{"formula": "(110) AlAu6Pd2 surface", "sg": "#12", "case": "11.6 Å thick film", "xc": "DFT-PBEsol", "average nearest-neighbor distance [Å]": 2.626, "vertical distance between the film's topmost and bottommost nuclei [Å]": 10.69, "minimum atomic pair distance r_min [Å]": 2.377}
{"formula": "Pt4ZrS5Se5", "sg": "#8", "case": "2D form, N = 2 layers", "xc": "rVV10", "cleavage energy E_cl [J/m²]": 0.46}
{"formula": "In2Ga2P3As", "sg": "Pm", "case": "neutral In-on-Ga antisite (site 2 of 4), 32-atom cell, from the pure elements", "xc": "DFT (r2SCAN)", "E_f [eV]": 0.26}
{"formula": "Sb6Se2Te7", "sg": "#8", "case": "2D form, 1L", "xc": "HSEsol", "calculated band gap E_g [eV]": 1.01}
{"formula": "Ta4NbCN4", "sg": "P3m1", "case": "neutral Ta vacancy (site 2 of 4), 40-atom cell, from the pure elements", "xc": "DFT-PBEsol", "E_f [eV]": 3.91}
{"formula": "In5P3As2", "sg": "#5", "xc": "DFT (r2SCAN)", "lattice constant a [Å]": 13.38, "b lattice parameter [Å]": 5.986, "unit cell dimension c [Å]": 9.462}
{"formula": "(11-20) AlB3N4 surface", "sg": "#160", "case": "6.7 Å thick film", "xc": "hybrid DFT (HSE06)", "average nearest-neighbor distance [Å]": 1.543, "vertical distance between the film's topmost and bottommost nuclei [Å]": 6.035, "minimum atomic pair distance r_min [Å]": 1.436}
{"formula": "CdCuAgSiSe4", "sg": "#82", "xc": "M11", "calculated largest energy gap near the Fermi level [eV]": 5.887, "calculated E_gap (HOMO-LUMO) [eV]": 5.887}
{"formula": "cristobalite silica", "sg": "#92", "case": "Pt_Si defect, 1 in every 8 substituted", "xc": "DFT (r2SCAN)", "mean dopant–neighbour distance over the 4 closest atoms [Å]": 1.906, "volumetric strain based on volume per atom [%]": 3.685}
{"formula": "(110) CuRhYLa surface", "sg": "#216", "case": "7.4 Å thick film", "xc": "DFT-PBEsol", "surface energy σ [J/m²]": 1.04}
{"formula": "Al3Ga3In2Sb8", "sg": "#1", "case": "V_Al× defect (site 1 of 3), supercell size: 32 atoms, reference: pure elements", "xc": "DFT-PBEsol", "remark": "doubtful", "E_f [eV]": 1.85}
{"formula": "MoFeLiO4Cl", "sg": "#11", "xc": "hybrid DFT (HSE06)", "calculated E_gap (HOMO-LUMO) [eV]": 2.652, "maximum site-projected spin moment [μ_B]": 3.541}
{"formula": "In3NiMg3Ge2", "sg": "#189", "xc": "DFT-PBEsol", "atomic volume [Å³ per atom]": 19.6}
{"formula": "PbLa3C", "sg": "#166", "xc": "DFT (r2SCAN)", "density of states N(E) averaged over approximately E_F ± 0.4 eV [states/eV per atom]": 0.523}
{"formula": "ZnNi2RhSc4", "sg": "#166", "case": "Ru_Rh defect, 1 in every 4 substituted", "xc": "SOGGA", "substitution energy E_sub [eV]": 0.72}
{"formula": "Ba6Pt2Au", "sg": "P-31m", "case": "(10-10) surface, 20.5 Å film", "xc": "BEEF-vdW", "work function [eV]": 2.56}